crystal; symmetry; method; change in cohesive energy on going from DFT to diffusion QMC [eV/atom]
cotunnite-type SrH2; -; diffusion Monte Carlo on cohesion (with LDA's fixed nodes, against r2SCAN); -0.05
orthorhombic scandium sulfide Sc2S3; Fddd; diffusion Monte Carlo on cohesion (with LDA's fixed nodes, against r2SCAN); -0.12
triclinic calcium zirconium nitride Ca4ZrN4; P-1; diffusion Monte Carlo on cohesion (with LDA's fixed nodes, against r2SCAN); -0.13
monoclinic SbSe2; C2/m; diffusion Monte Carlo on cohesion (with LDA's fixed nodes, against r2SCAN+rVV10); -0.22
Sb2O5; C2/c; diffusion Monte Carlo on cohesion (with LDA's fixed nodes, against r2SCAN+rVV10); -0.07
two-layer pseudowollastonite (CaSiO3); C2/c; diffusion Monte Carlo on cohesion (with LDA's fixed nodes, against r2SCAN); -0.02
KMgCl3; Pnma; diffusion Monte Carlo on cohesion (with LDA's fixed nodes, against r2SCAN); 0.02
rhombohedral K2Zr(BO3)2; R-3m; diffusion Monte Carlo on cohesion (with LDA's fixed nodes, against r2SCAN); 0.02
rhombohedral rubidium barium iodide RbBaI3; R-3; diffusion Monte Carlo on cohesion (with LDA's fixed nodes, against r2SCAN); 0.11
monoclinic Ba2(CN2)Cl2; C2/m; diffusion Monte Carlo on cohesion (with LDA's fixed nodes, against r2SCAN); -0.03
monoclinic Sc2OTe2; C2/m; diffusion Monte Carlo on cohesion (with LDA's fixed nodes, against r2SCAN); -0.10
monoclinic Ca2P2S6; P21/c; diffusion Monte Carlo on cohesion (with LDA's fixed nodes, against r2SCAN+rVV10); -0.20
orthorhombic MgTe2O5; Pbcn; diffusion Monte Carlo on cohesion (with LDA's fixed nodes, against r2SCAN+rVV10); -0.31
NH3; P213; diffusion Monte Carlo on cohesion (with LDA's fixed nodes, against r2SCAN+rVV10); 0.02
orthorhombic strontium yttrium scandium telluride SrYScTe4; Pnma; diffusion Monte Carlo on cohesion (with LDA's fixed nodes, against r2SCAN+rVV10); -0.04
Sr2TeCl2; P-3m1; diffusion Monte Carlo on cohesion (with LDA's fixed nodes, against r2SCAN); 0.02
monoclinic Sr2(CN2)Br2; C2/m; diffusion Monte Carlo on cohesion (with LDA's fixed nodes, against r2SCAN); 0.02
Ca3NBr3; P21/m; diffusion Monte Carlo on cohesion (with LDA's fixed nodes, against r2SCAN+rVV10); -0.20
Sr2BN2F; Pnma; diffusion Monte Carlo on cohesion (with LDA's fixed nodes, against r2SCAN); -0.08
monoclinic (NH4)2S5; P21/c; diffusion Monte Carlo on cohesion (with LDA's fixed nodes, against r2SCAN+rVV10); -0.07
rocksalt BaSe; Fm-3m; diffusion Monte Carlo on cohesion (with LDA's fixed nodes, against r2SCAN+rVV10); -0.21
cubic Mg6SiO8; Fm-3m; diffusion Monte Carlo on cohesion (with LDA's fixed nodes, against r2SCAN); -0.09
orthorhombic strontium aluminum nitride Sr3Al2N4; Pnna; diffusion Monte Carlo on cohesion (with LDA's fixed nodes, against r2SCAN); -0.06
rhombohedral NaSr3SbO6; R-3c; diffusion Monte Carlo on cohesion (with LDA's fixed nodes, against r2SCAN); 0.01